Computed values

rev-vdW-DF2 gives the reaction Mo(CH2CHCH2)Cp(CO)2* → Mo(CH2CHCH)Cp(CO)2* + H* on Mo(110) precovered with 4.6 O per nm² (supercell area of 1.75 nm²) (remark: this method missed its lab check on clean surfaces' barriers; any barrier to entering the layer is left out) an energy of the activated complex relative to the reactant in the gas phase of -4.30 eV. RPBE//rev-vdW-DF2 gives the reaction Ru(dmpd)2* → Ru(CH3C(CH)CHC(CH2)CH3)(dmpd)* + H* on Ru(0001) precovered with 3.8 NH per nm² (1.59 nm² cell, dmpd: 2,4-dimethylpentadienyl) (remark: any barrier to entering the layer is left out) an energy of the activated complex relative to the reactant in the gas phase of 2.09 eV.